Simulation summary

amorphous Si3N4 surface with 4.3 NH2 nm⁻² and 4.3 NH nm⁻², tetraisopropoxohafnium adsorbed on a full inhibitor layer of acetic acid (bound by AcOH + NH2* → C2H3O2* + NH3; 4.3 per nm²), less one molecule per cell,, surface cell area 1.16 nm²; transition-state theory on HSE06-D3(BJ)//r2SCAN+rVV10 (remark: not checked against measurements; crowded by its periodic images; one patch of a glass that a learned potential made; the slab has a lower form; with estimated vibrations); Arrhenius activation energy of molecular desorption at 250 °C: 1.26 eV; log10 of the molecular desorption rate constant in s⁻¹ at 150 °C: 8.2; log10 of the molecular desorption rate constant in s⁻¹ at 250 °C: 11.1; log10 of the molecular desorption rate constant in s⁻¹ at 350 °C: 13.1
single N-for-O substitution in an amorphous InGaZnO4 model obtained by cooling at 270 K ps⁻¹, O site, d(O–Zn) = 1.89, 1.95, 2.10 Å and d(O–In) = 2.17 Å in the defect-free cell; HISS (remark: a learned potential made the glass; not checked against measurements, and a related check on crystals missed; a single hole may be bound too weakly; one site in one model); effective electron–electron correlation energy U: -0.33 eV
single Ir atom on unsupported 1H-phase MoTe2 monolayer with one Mo atom removed; HSE06+rVV10 on r2SCAN+rVV10 geometries (remark: not checked against measurements; leaving the opening costs more); through-sheet diffusion barrier from the deepest site: 5.27 eV
otherwise hydrogen-covered 4H-SiC(11-20), reaction NH2* → NH* + H* (decomposition of an adsorbed fragment; the group's H moves to a surface C atom that is bonded to its site) at two bonded surface atoms (Si-NH2 and bare C), 1.07 nm² supercell; ωB97M-V//r2SCAN+rVV10 (remark: not checked against measurements); reaction energy (ΔE_rxn): 0.37 eV
gas-phase elimination of atomic fluorine from CHF2CN⁺ yielding CHFCN⁺, parent molecule: difluoroacetonitrile; ωB97M-V//ωB97X-D3(BJ) (remark: not checked against measurements); 0 K dissociation energy: 1.34 eV
cubic copper (Fm-3m), tungsten as a solute on the (111) face, W_ad attached to the A step, unreconstructed (557) vicinal with 12.4 Å wide terraces, step coverage 1 W per 7.6 Å; PBEsol (remark: converged only to about 0.04 eV); change in work function (Φ − Φ_clean): -0.14 eV
CH2NH(a) → CH2N(a) + H(a) on the (110) face of CsCl-prototype RuSi terminated by both Ru and Si; harmonic transition-state theory on r2SCAN+rVV10//rev-vdW-DF2 (remark: the same calculation in rev-vdW-DF2 missed its lab check on barriers); log10 k_fwd (s⁻¹) at 200 °C: 5.9; log10 k_fwd (s⁻¹) at 300 °C: 7.2; log10 k_fwd (s⁻¹) at 400 °C: 8.1; log10 of the reverse rate constant in s⁻¹ at 300 °C, per site at unit coverages: 2.1; log10 of the reaction probability per gas-surface collision at 300 °C: -0.1
amorphous Al2O3 surface at a coverage of 7.2 OH per nm², In atom (bonded to 3 C, and to O of the surface) of intact adsorbed InMe3, surface concentration Γ = 0.90 nm⁻²; HSE06 ΔSCF on r2SCAN+rVV10 geometries (remark: its lab check passed, but had no case like this; one small patch, and a learned potential made the glass; the surface is metastable, as it has a lower form; its calibration, in a metal, may not carry over; at best metastable, as a reacted form is lower; a bond of the surface opens); In 3d5/2 binding energy (referenced to the vacuum level of the adsorbate-free surface, calibrated to one measured line): 448.49 eV